strontium diiodide (SrI2) [Pnma]; HSE06+D3; computed VBM–CBM gap: 4.60 eV
Lu2NiAs2 [P63/mmc]; HSE06; computed VBM–CBM gap: 0.00 eV
Cs2CuAuBr6 [I4/mmm]; HSE06; computed VBM–CBM gap: 0.87 eV
Ca2OsH6 [Fm-3m]; HSE06; computed VBM–CBM gap: 4.00 eV
RbOH·H2O [Cmc21]; rev-vdW-DF2; computed VBM–CBM gap: 4.32 eV
barium disilicate (BaSi2O5) [P-3]; HSE06; computed VBM–CBM gap: 6.28 eV
RbLi2NbS4 [I-42m]; r2SCAN; computed VBM–CBM gap: 2.45 eV
copper(I) perrhenate (CuReO4) [I-4]; HSE06; computed VBM–CBM gap: 2.72 eV
Cs5Au3Sn2 [P-4]; HSE06; computed VBM–CBM gap: 0.86 eV
Li2CdSn [F-43m]; r2SCAN; computed VBM–CBM gap: 0.00 eV
Zn2ThSiN4 [I-42m]; HSE06; computed VBM–CBM gap: 2.83 eV
defect chalcopyrite cadmium gallium telluride; HSE06; computed VBM–CBM gap: 1.85 eV